{"compound": "orthorhombic SnHgCuAgSe₄", "space_group": "Aem2, No. 39", "method": "r²SCAN", "formation enthalpy [eV per atom]": -0.25}
{"compound": "SnZrSSe₃", "system": "two-dimensional structure, +2% in-plane uniaxial strain perpendicular to the shortest lattice vector", "method": "r²SCAN", "remark": "doubtful", "E_vac − E_VBM [eV]": 6.23}
{"compound": "tetragonal PbS", "space_group": "I4/mmm, No. 139", "method": "r²SCAN+rVV10", "density [g cm⁻³]": 7.565, "average nearest-neighbor distance [Å]": 2.971, "cell length a [Å]": 4.204, "lattice parameter c [Å]": 5.942, "mean Pb-site bond distance (CN = 5) [Å]": 2.972, "measured": "PbS (cubic, Fm-3m): density = 7.6 g/cm³ (298 K)"}
{"compound": "TaPb2", "space_group": "Fddd", "method": "r²SCAN", "density [g cm⁻³]": 13.61, "average nearest-neighbor distance [Å]": 2.948, "cell length a [Å]": 5.860, "lattice constant b [Å]": 9.987, "lattice parameter c [Å]": 19.86, "mean Pb-site bond distance (CN = 15) [Å]": 3.463}
{"compound": "monoclinic Al₂Se₃S₂", "space_group": "Cm, No. 8", "system": "+2% uniaxial deformation along [010]", "method": "PET-OMAD-S+D3(BJ) (machine-learned potential)", "V/N [Å³/atom]": 20.9}
{"compound": "monoclinic InScY₂N₄", "space_group": "C2, No. 5", "method": "SCAN0", "remark": "doubtful: it includes the strain energy of another functional's geometry", "energy per atom referenced to the Pmmm atomic arrangement [meV per atom]": -20.21}
{"compound": "orthorhombic CIP", "space_group": "Pmmn, No. 59", "method": "rev-vdW-DF2", "me* [m0]": 0.67}
{"compound": "orthorhombic Ru₅Co₂Fe", "space_group": "Cmmm, No. 65", "system": "using the FeCo₂Ni₅ cell parameters", "method": "HSE", "average DOS within approximately ±0.2 eV of the Fermi level [states/eV per atom]": 0.571}
{"compound": "hexagonal SnZnSSe", "space_group": "P6₃mc, No. 186", "system": "+0.5% (0001) biaxial strain", "method": "r²SCAN+rVV10", "ε⊥ (normal to the (0001) plane) [%]": -0.330}
{"compound": "tetragonal InRh₆Ir", "space_group": "P4/mmm, No. 123", "method": "PET-OMAD-S (machine-learned potential)", "remark": "without LO-TO splitting", "highest phonon wavenumber at q = 0 (without LO–TO splitting) [cm^-1]": 239}
{"compound": "rhombohedral PdBa₂S", "space_group": "R-3m, No. 166", "method": "rMS-RPBEl", "calculated Eg (direct) [eV]": 1.093}
{"compound": "tetragonal Ca₂Cs₂AsSb", "space_group": "P4mm, No. 99", "method": "PBEsol+D3(BJ)+U+SOC", "calculated electronic band gap [eV]": 1.48}
{"compound": "tetragonal InAuGeS₄", "space_group": "I-4, No. 82", "method": "HSE", "calculated Eg (direct) [eV]": 2.128}
{"compound": "monoclinic HgCd₅O₆", "space_group": "C2/m, No. 12", "system": "+1.6% (001) biaxial strain", "method": "SevenNet-0 (machine-learned potential)", "V/N [Å³/atom]": 14.1}
{"compound": "rhombohedral Pb₂Se₃", "space_group": "R-3m, No. 166", "method": "vdW-DF3-opt1", "calculated electronic band gap [eV]": 0.00}
{"compound": "monoclinic Al₂GaInO₆", "space_group": "Cm, No. 8", "method": "r²SCAN+D3(BJ)", "mean electronic dielectric constant ε∞": 3.605, "directionally averaged long-wavelength refractive index": 1.899}